Calculated properties

monoclinic MgBi2O4 [C2/m] was studied in SevenNet-0+D3(BJ) (machine-learned potential), where its mean atomic volume equals 14.6 Å^3/atom. Within DFT-HSE06, a (11-20)-oriented slab of MgYAu4Zn2 (~9 Å thick) is found to have an E_vac − EF of 4.20 eV. the cubic RhAsTe (001) surface [P2_13] (15.4 Å thick film) was studied in HSEsol, where its E_vac − E_VBM equals 5.26 eV. Within DFT-r2SCAN, the (11-20) surface of BaThSb2 [R-3m] (11.5 Å film) is found to have an E_vac − E_VBM of 3.53 eV. Within DFT-PBEsol, Cd at the Ag position (Cd_Ag) in rhombohedral Mg4PdAg2 [R-3m] (on 1 of 8 sublattice sites) is found to have a substitutional energy of 0.22 eV. hexagonal CaLaPt4In2 [P-6m2] was studied in rev-vdW-DF2, where its DOS near EF (about ±0.4 eV) equals 0.434 states/eV per atom. Hf3Ti3Ge2Si [P-62m] was studied in DFT-PBEsol, where its E_f equals -0.79 eV atom⁻¹. the orthorhombic BaRu2Ge2 (100) surface [Fddd] (6.3 Å thick film) was studied in MACE-MPA-0 (machine-learned potential), where its surface energy σ equals 1.17 J/m^2. Br at the S position (Br_S) in trigonal Hf2TiSSe5 [P3m1] (on 1 of 4 sublattice sites) was studied in DFT (LDA) (remark: doubtful: it includes the strain energy of another functional's geometry), where its substitutional energy equals 0.06 eV. Within r2SCAN+SOC, the neutral H interstitial (H_i) in orthorhombic Sc4Sb3Se [Cmmm] (32-atom supercell) is found to have a DOS near EF (about ±0.4 eV) of 0.296 states/eV per atom. Within DFT-HSE06, the tetragonal Cs5HBr4 (001) surface [I4/mmm] (17.6 Å thick film) is found to have an E_vac − E_VBM of 4.44 eV. Within EAM (force field), the monoclinic Au5Ag2 (001) surface [C2/c] (7.5 Å thick film) is found to have a surface energy σ of 1.17 J/m^2.